Computed values

[r2SCAN+U] CoBO3 (R-3c): mean Bader basin volume V_Bader of Co = 7.1 Å3, mean Bader basin volume V_Bader of B = 1.4 Å3, mean Bader basin volume V_Bader of O = 10.2 Å3